Compound & Symmetry & System & Method & Remark & Result \\
\hline
G-phase Al₁₂Mn & - & thallium on the aluminum site (Tl_Al), 8.33% Tl-doped & r2SCAN meta-GGA & - & lattice parameter along the a axis 7.543 Å; doped-site bond distance d_avg, averaged over the 11 nearest neighbours 2.898 Å; relative change in volume per atom 5.315 % \\
As₂S₅ & Fdd2, #43 & chlorine on the sulfur site (Cl_S) (next to 2 As), sublattice concentration 1/30 & DFT (PBEsol) & - & lattice parameter along the a axis 10.56 Å; length of lattice vector b 22.66 Å; c-axis lattice parameter 6.559 Å; relative change in volume per atom 2.948 % \\
Fe₂BaH₆ & - & thin (101̄1)-oriented layer, slab thickness of about 9 Å, surface indexed in the ordered cell & DFT (PBEsol) & - & lattice parameter along the a axis 4.507 Å; length of lattice vector b 12.70 Å; out-of-plane distance between the outermost atoms 7.826 Å \\
Hf3Ta4NbC8 & P2/m & - & r2SCAN meta-GGA & - & lattice parameter along the a axis 6.406 Å; length of lattice vector b 3.194 Å; c-axis lattice parameter 9.057 Å \\
Pd₁₂PtCuV₂ & I4/mmm, #139 & - & r2SCAN meta-GGA & - & lattice parameter along the a axis 7.803 Å; c-axis lattice parameter 7.591 Å; volumetric mass density 11.77 g/cm3; mean nearest-neighbour (NN) spacing 2.674 Å; mean interatomic distance between vanadium and its 12 nearest neighbouring atoms 2.711 Å \\
AlSc₂YO₆ & R3, #146 & silicon on the aluminum site (Si_Al), sublattice concentration 1/4 & r2SCAN meta-GGA & - & lattice parameter along the a axis 5.294 Å; c-axis lattice parameter 14.14 Å; doped-site bond distance d_avg, averaged over the 6 nearest neighbours 1.838 Å; relative change in volume per atom -0.474 % \\
Al₂La₃ & P4/mbm, #127 & zirconium on the lanthanum site (Zr_La) (6-fold site), sublattice concentration 1/18 & r2SCAN meta-GGA & - & lattice parameter along the a axis 8.097 Å; c-axis lattice parameter 4.659 Å; doped-site bond distance d_avg, averaged over the 6 nearest neighbours 3.073 Å; relative change in volume per atom -3.285 % \\
Al₃ZnAg₄Ca₂ & P4̄m2, #115 & lithium on the silver site (Li_Ag) (site 3 of 3), sublattice concentration 1/16 & r2SCAN meta-GGA & doubtful: the cells may differ in a second way, such as a distortion that only some of them made, so their differences needn't come from the stated change & lattice parameter along the a axis 4.458 Å; c-axis lattice parameter 10.41 Å \\
Bi₆In₈Mg & R3̄, #148 & - & r2SCAN meta-GGA & - & lattice parameter along the a axis 8.617 Å; c-axis lattice parameter 22.59 Å \\
Fe3Al2Si3 & P-1 & Br substituting for Si (6-fold site), 1 in 12 & r2SCAN meta-GGA & doubtful & lattice parameter along the a axis 4.667 Å; length of lattice vector b 6.282 Å; c-axis lattice parameter 7.456 Å; relative change in volume per atom 3.372 % \\
Zn₇S₆Se & R3m, #160 & - & HSE06 hybrid DFT & - & lattice parameter along the a axis 3.862 Å; c-axis lattice parameter 66.37 Å \\
tetragonal zircon VBiO₄ & - & hafnium on the bismuth site (Hf_Bi), sublattice concentration 1/6 & r2SCAN meta-GGA & - & lattice parameter along the a axis 7.200 Å; c-axis lattice parameter 6.404 Å; doped-site bond distance d_avg, averaged over the 8 nearest neighbours 2.253 Å; relative change in volume per atom -3.362 % \\